DFT results

Task: estimate the r²SCAN on HSE06 geometries result for the Ge$_{\mathrm{Al}}$–V$_{\mathrm{N}}$ center in w-AlN (charge -3, spin 1/2, about Cs symmetry, nucleus: Al with 4 N at 1.83 to 2.02 Å, 2.77 Å from the atom with the most spin) (remark: the sign means little, as η is near 1).
Answer: e²qQ/h of ²⁷Al -8.54 MHz

Q: What does r²SCAN on HSE06 geometries give for the Na$_{\mathrm{Al}}$ defect in alpha-Al$_{2}$O$_{3}$ in No. 167 (charge 0, spin 1, about C1 symmetry, nucleus: Al with 6 O at 1.83 to 2.00 Å, 1.86 Å from the atom with the most spin, mean of 2 alike)?
A: The e²qQ/h of ²⁷Al is -2.02 MHz and the local spin population from Voronoi analysis is -0.005 electrons.